hybrid DFT (HSE06) predicts that TlSe-type thallium indium telluride has a calculated smallest direct gap of 1.08 eV.

DFT (r2SCAN) predicts that ZrNi2Ge in P63/mmc has a volume of 14.2 Å³ per atom.

DFT (r2SCAN) gives the (11-22) surface of HoOs2 in P63/mmc an E_vac − E_F of 3.94 eV.

DFT (r2SCAN) gives interstitial H in NiAuIn2 in P-3m1 an E_b of one added H atom of -0.44 eV, a ΔV_rel(H_i) of 4.8 Å³ and a change in total magnetic moment of the cell on adding one H atom of 0.00 μB.